monoclinic HfO2 in P21/c, Nb on Hf's site next to a vacancy of O, charge -2, spin 1/2, on the O site with 4 Hf at a mean 2.20 Å, about C1 symmetry, nucleus: O with 3 Hf at 2.03 to 2.15 Å, 3.5 Å from the atom with the most spin
functional: r2SCAN on HSE06 geometries
e²qQ/h for ¹⁷O: 0.74 MHz
Voronoi spin population of the atom: 0.031 electrons

corundum (aluminium oxide), Pd_Al, charge -1, spin 1, about C3 symmetry, nucleus: O with 4 Al at 1.82 to 2.01 Å, 4.22 Å from the atom with the most spin, mean of 3 alike
functional: PBEsol on HSE06 geometries
remark: the sign means little, as η is near 1
e²qQ/h for ¹⁷O: 2.03 MHz